DFT results

[HSE06] SiP, neutral P vacancy in a sheet, 64-atom cell: E_vac − EF = 5.22 eV
[PBEsol] NbNi2Al (space group P63/mmc): formation energy = -0.47 eV per atom